Compound & Symmetry & System & Theory & Remark & Result \\
\hline
Pt3Pd2Ga & C2/m & - & PET-MAD-S 1.6 (machine-learned potential) & - & isotropic shear modulus μ (Hill approximation) 53.03 GPa; polycrystalline Young's modulus (Hill) 145.5 GPa; Poisson's ratio (Voigt–Reuss–Hill average) 0.371; vL (polycrystal) 4.022 km/s; polycrystalline shear wave velocity 1.819 km/s; Debye temperature derived from elastic moduli 247.7 K \\
Zn3Sb2 & P-1 & (100) surface, 4.2 Å film & HSE06 & - & IP 4.7 eV \\
BaCF & C2/m & - & HSE06 & - & electron effective mass 0.86 m_0 \\
Ga2Al2AsSb3 & Cm & neutral Sb vacancy (site 5 of 6), 48-atom cell, from the pure elements & MS0 & doubtful: it includes the strain energy of another functional's geometry & formation enthalpy 3.1 eV \\